First-principles data

* Sn4BNS2 (space group P-3m1): PET-OMat-S (machine-learned potential) elastic constant C44 6.91 GPa
* CdCu3Sn2O8 (space group Imm2): MACE-MPA-0 (machine-learned potential) lowest optical phonon at the zone centre (negative if imaginary) 39.95 cm⁻¹
* Hf3AlN (space group Cmcm), +1.5% biaxial strain in the (001) plane: PET-OMat-S (machine-learned potential) energy relative to the unstrained cell 6.590 meV/atom, mean in-plane stress, positive in tension 3.938 GPa
* ordered In0.625Sc0.375N (space group P-4): GGA-PBEsol (remark: doubtful) hole mass (harmonic mean over directions) 2.671 m_e
* W6Cr7 (space group R-3m): TPSS (remark: doubtful: it includes the strain energy of another functional's geometry) energy of formation 0.09 eV per atom
* ZnCdSe2 (space group P3m1), +1.2% biaxial strain in the (0001) plane: Stillinger-Weber (force field) volume 25.5 Å³ per atom
* Ti3SSe5 (space group P3m1): r²SCAN+rVV10 density of states within about 0.2 eV of the Fermi level 0.209 states/eV per atom
* BaPbSn2O6 (space group Pmm2): MACE-MPA-0+D3(BJ) (machine-learned potential) energy of formation -2.05 eV per atom